Calculated properties

Calculations on an In atom (bonded to 5 O; 3.35 Å from the defect) at an O vacancy holding one H (charge +1; as H on metal; the missing O was bonded to 2 In and 2 Zn; nearest metals In at 1.9 Å, In at 2.4 Å, Zn at 2.8 Å, Zn at 2.8 Å and Zn at 3.0 Å) in a-InGaZnO4 (cooling rate 270 K/ps) with HSE06 on r2SCAN geometries (remark: such values missed their lab check, which had only other elements; a learned potential made the glass) yield a ¹¹⁵In quadrupole coupling C_Q (eQV_zz/h) of -269 MHz. Calculations on CH2CH on the silicon-terminated (021) surface of C49-phase TiSi2 (lattice parameters a < c < b) with rev-vdW-DF2 yield a shortest adsorbate-to-substrate C–Si bond distance of 1.86 Å, a shortest adsorbate-to-substrate C–Ti bond distance of 2.42 Å, a largest C-H bond length inside the adsorbate of 1.10 Å and a carbon–carbon bond length in the adsorbate of 1.37 Å. With r2SCAN+rVV10, we obtain for SiH2(NEt2)2 adsorbed on chlorinated monoclinic HfO2(-111), with 2.3 terminal Cl and 6.9 bridging Cl per nm² (coverage 0.57 per nm², intact) a slab deformation energy of 0.01 eV, an E_def(adsorbate) of 0.01 eV, an interaction energy between the deformed adsorbate and the deformed surface of -0.70 eV and a dispersion component of the adsorption energy from the nonlocal correlation functional of -0.52 eV. With r2SCAN+rVV10, we obtain for dicobalt hexacarbonyl tert-butylacetylene adsorbed on bare W(110) (coverage 0.67 per nm², intact) (remark: this method missed its lab check; partly dissociated, with a bond stretched by over 18%) an E_ads (negative for stable adsorption) of -8.56 eV. With RPBE//r2SCAN+rVV10, we obtain for the reaction GaH(g) + NH2* → NH(GaH2)* (insertion in a surface bond) at a surface In atom on otherwise H-covered InN(0001) (H on three top atoms in four, a neighbouring In bears H, 1.30 nm² cell) (remark: not checked against measurements; the surface rearranged as it relaxed) an adsorption energy of the reactant before it reacts (negative values mean binding) of -2.13 eV and an energy of the product relative to the separated reactants of -0.98 eV. Calculations on the reaction HfCp2Cl2 → Hf(C5H5)2Cl* + Cl* (HfCp2Cl2 = dichlorobis(cyclopentadienyl)hafnium) on a-TiO2 (4.1 OH/nm²) (1.46 nm² cell, gas at 10 Pa) with transition-state theory on r2SCAN+rVV10 (remark: this method missed its lab check on sticking probabilities; one patch of a glass that a learned potential made) yield a log10 of the prefactor of the reaction from the adsorbed state in s⁻¹ at 250 °C of 12.6 and a log10 of the surface reaction rate constant relative to the adsorbed state, k in s⁻¹, T = 250 °C of 11.6. Calculations on a Zn atom (neighbours O at 1.96, 1.96, 2.11 and 2.28 Å; nearest metal Zn at 2.74 Å; 1.66 Å from the defect) at an O vacancy (charge +1; the missing O was bonded to 1 In, 1 Ga and 1 Zn; nearest metals Zn at 1.7 Å, Ga at 1.9 Å, In at 2.6 Å, Ga at 3.0 Å and Ga at 3.0 Å) in amorphous In-Ga-Zn oxide (In:Ga:Zn = 1:3:2) with HSE06 on r2SCAN geometries (remark: a learned potential made the glass; this form is never the stable one in HSE06) yield a s-like net spin within the atom's PAW radius of 0.033 electrons, an atomic p spin population (PAW sphere) of 0.027 electrons and an on-site d spin population (PAW sphere) of 0.007 electrons. With HSE06 on r2SCAN geometries, we obtain for an O atom (bonded to 4 In; 3.51 Å from the defect) at an O vacancy holding one H (charge +1; as H on metal; the missing O was bonded to 4 In; nearest metals In at 2.2 Å, In at 2.2 Å, In at 2.3 Å, In at 2.3 Å and In at 3.4 Å) in In-Ga-Zn oxide (amorphous, 10:1:1 metal atomic ratio) (remark: such values missed their lab check; a learned potential made the glass) a ¹⁷O quadrupole coupling constant (C_Q) of 2.01 MHz.